Computed values

pristine Ir(111), Cl atom (in Cl3Mo; bonded to Mo, and to Ir of the surface; one of 2 alike) of the adsorbed product of the step MoCl4* → MoCl3* + Cl* (earlier: MoCl5 dissociates at its bond to Cl), coverage 0.98 per nm² by RPBE ΔSCF on r²SCAN+rVV10 geometries (remark: its lab check passed, but had no case like this; the product may have lower forms) -> binding energy of the Cl 2p3/2 photoemission line (zero at the Fermi level, calibrated using one measured line) 198.46 eV